{"formula": "dried amorphous SiO2, with strained, exposed Si and 1.4 free OH per nm²", "case": "C atom (in C5HF6O2; bonded to 3 F and C; C-F 1.33 to 1.35 Å, C-C 1.52 Å) of reacted hexafluoroacetylacetone (enol) (split into C5HF6O2 (on Si) and H (on O)), coverage 0.69 per nm²", "xc": "PBEsol ΔSCF on r2SCAN+rVV10 geometries", "remark": "its lab check passed, but had no case like this; one small patch, and a learned potential made the glass; the surface is metastable, as it has a lower form; other products may be lower", "C 1s core-electron binding energy (CEBE) from the adsorbate-free substrate's vacuum level on a scale anchored to one measured line [eV]": 298.20}
{"formula": "bare (0001)-oriented ruthenium surface", "case": "C atom (in C2H5N; bonded to 2 H and N, and to Ru of the surface) of the adsorbed product of the step NMe2* → MeN=CH2* + H* (earlier: NMe2 is adsorbed alone), adsorbate coverage of 0.99 per nm²", "xc": "r2SCAN ΔSCF on r2SCAN+rVV10 geometries", "remark": "its lab check passed, but had no case like this; the product may have lower forms", "Fermi-referenced C 1s XPS binding energy calibrated to a single measured peak [eV]": 283.79}
{"formula": "bare monoclinic HfO2(-111)", "case": "C atom (bonded to 3 H and Si; one of 2 alike) of intact adsorbed SiMe2(NMe2)2, coverage 0.76 per nm²", "xc": "PBEsol ΔSCF on r2SCAN+rVV10 geometries", "remark": "its lab check passed, but had no case like this; at best metastable, as a reacted form is lower", "C 1s core-electron binding energy (CEBE) from the adsorbate-free substrate's vacuum level on a scale anchored to one measured line [eV]": 289.60}